Calculations on the band of the Si-O stretch of OH bonded to Si (3 modes per cell) at the reacting site after the step O-HfCl3* + MeNH2 → O-HfCl2(NHMe)* + HCl (earlier: HfCl4 binds at O-H and loses Cl as HCl) on hydroxylated (101) face of α-cristobalite SiO2 with 4.9 OH nm⁻² present as single silanols (slab model with a cell area of 1.6 nm²) with rev-vdW-DF2 (remark: the product may have lower forms) yield a mean length of the stretching bonds of 1.631 Å.